{"compound": "reaction Ru(Me-amd)2(CO)2* → Ru(Me-amd)2(CO)* + CO* on Ru(10-15) precovered with 5.9 CO per nm²", "system": "1.69 nm² cell, Me-amd: N,N'-dimethylacetamidinate", "method": "harmonic transition-state theory on r2SCAN+rVV10//rev-vdW-DF2", "remark": "the same calculation in rev-vdW-DF2 missed its lab check on clean surfaces' barriers; the saddle has no imaginary mode on a rigid slab; may be too fast, as any rise to the separated fragments isn't counted", "lg(k_fwd/s⁻¹) at 200 °C": 5.5, "lg(k_fwd/s⁻¹) at 300 °C": 6.8, "lg(k_fwd/s⁻¹) at 400 °C": 7.6}
{"compound": "SiHSi(ads) → SiH(ads) + Si(ads) on the Rh(100) surface", "method": "harmonic transition-state theory on rev-vdW-DF2", "remark": "this method missed its lab check on barriers; an adsorbate has partly split", "lg(k_fwd/s⁻¹) at 200 °C": 2.1, "lg(k_fwd/s⁻¹) at 300 °C": 4.0, "lg(k_fwd/s⁻¹) at 400 °C": 5.3}
{"compound": "reaction AlH(CH3)2* → AlH(CH3)* + CH3* on Al/Ni-terminated NiAl(110) precovered with 2.4 dmap per nm²", "system": "1.64 nm² cell, dmap: 1-dimethylamino-2-propoxide", "method": "harmonic transition-state theory on r2SCAN+rVV10//rev-vdW-DF2", "remark": "the same calculation in rev-vdW-DF2 missed its lab check on clean surfaces' barriers; the layer rearranges into a higher form than its reference, and a lower one may exist; an adsorbed state may be short-lived; the layer has a lower arrangement that the search missed", "lg(k_fwd/s⁻¹) at 200 °C": 4.0, "lg(k_fwd/s⁻¹) at 300 °C": 5.5, "lg(k_fwd/s⁻¹) at 400 °C": 6.6}
{"compound": "dissociation of adsorbed Ir(CH2CHCH2)(CO)3 to adsorbed Ir(CO)3 and CH2CHCH2 on the Ir(211) surface with NH preadsorbed at a coverage of 7.7 nm⁻²", "system": "A = 1.82 nm²", "method": "harmonic transition-state theory on optB88-vdW//rev-vdW-DF2", "remark": "the same calculation in rev-vdW-DF2 missed its lab check on clean surfaces' barriers; an adsorbed state may be short-lived; it may split as it lands; the barrier may be far too high, as the path may not begin at the reactant's lowest pose; may be too fast, as any rise to the separated fragments isn't counted", "lg(k_fwd/s⁻¹) at 200 °C": 0.4, "lg(k_fwd/s⁻¹) at 300 °C": 2.5, "lg(k_fwd/s⁻¹) at 400 °C": 4.0}
{"compound": "the reaction chd* → cyclo[CH2CHCHCHCHCH]* + H* on Mo(110) precovered with 1.7 C6H6 per nm²", "system": "1.75 nm² cell, chd: 1,3-cyclohexadiene", "method": "harmonic transition-state theory on r2SCAN+rVV10//rev-vdW-DF2", "remark": "the same calculation in rev-vdW-DF2 missed its lab check on clean surfaces' barriers; may be too fast, as any rise to the separated fragments isn't counted", "lg(k_fwd/s⁻¹) at 200 °C": 10.3, "lg(k_fwd/s⁻¹) at 300 °C": 10.8, "lg(k_fwd/s⁻¹) at 400 °C": 11.2}
{"compound": "reaction H2* → 2 H* on Si-terminated C54-TiSi2(111) precovered with 10.3 Cl per nm²", "system": "A = 1.36 nm²", "method": "harmonic transition-state theory on RPBE//rev-vdW-DF2", "remark": "the surface itself rearranges; the layer rearranges into a lower form than its reference; an adsorbed state may be short-lived; the layer has a lower arrangement that the search missed; the barrier may be far too high, as the path may not begin at the reactant's lowest pose; counts from the reactant's rearranged layer; the top may be too high, as its layer is in a higher form than the reactant's; may include a further rebuilding of the surface", "lg(k_fwd/s⁻¹) at 200 °C": 3.5, "lg(k_fwd/s⁻¹) at 300 °C": 4.6, "lg(k_fwd/s⁻¹) at 400 °C": 5.3}
{"compound": "CH4* → CH3* + H* on the Mo/Si-terminated (110) surface of tetragonal MoSi2", "method": "harmonic transition-state theory on rev-vdW-DF2", "remark": "this method missed its lab check on barriers", "lg(k_fwd/s⁻¹) at 200 °C": 3.4, "lg(k_fwd/s⁻¹) at 300 °C": 4.8, "lg(k_fwd/s⁻¹) at 400 °C": 5.9, "log10 kb (s⁻¹ per site, unit coverages) at 300 °C": 9.0, "log10 of the reactive sticking coefficient at 300 °C": -6.9}
{"compound": "Al(CH3)ClF(ads) → Al(CH3)F(ads) + Cl(ads) on RuAl(110) with mixed Al/Ru termination", "method": "harmonic transition-state theory on optB88-vdW//rev-vdW-DF2", "remark": "the same calculation in rev-vdW-DF2 missed its lab check on barriers", "lg(k_fwd/s⁻¹) at 200 °C": 11.3, "lg(k_fwd/s⁻¹) at 300 °C": 11.6, "lg(k_fwd/s⁻¹) at 400 °C": 11.7, "log10 kb (s⁻¹ per site, unit coverages) at 300 °C": 12.7, "log10 of the reactive sticking coefficient at 300 °C": 0.0}
{"compound": "reaction SiH3F* → SiH2F* + H* on Si-terminated ZrSi2(021) (axes c < a < b)", "method": "harmonic transition-state theory on optB88-vdW//rev-vdW-DF2", "remark": "the same calculation in rev-vdW-DF2 missed its lab check on barriers; the barrier may be too low, as DFT didn't follow the whole path", "lg(k_fwd/s⁻¹) at 200 °C": 9.7, "lg(k_fwd/s⁻¹) at 300 °C": 10.2, "lg(k_fwd/s⁻¹) at 400 °C": 10.6, "log10 kb (s⁻¹ per site, unit coverages) at 300 °C": 1.3, "log10 of the reactive sticking coefficient at 300 °C": -1.5}
{"compound": "CHCHN* → C2H2* + N* on the Al-terminated Ni2Al3(10-11) surface", "method": "harmonic transition-state theory on optB88-vdW//rev-vdW-DF2", "remark": "the same calculation in rev-vdW-DF2 missed its lab check on barriers; the surface itself rearranges; a much lower path may exist", "lg(k_fwd/s⁻¹) at 200 °C": 1.0, "lg(k_fwd/s⁻¹) at 300 °C": 3.1, "lg(k_fwd/s⁻¹) at 400 °C": 4.6, "log10 kb (s⁻¹ per site, unit coverages) at 300 °C": -7.9}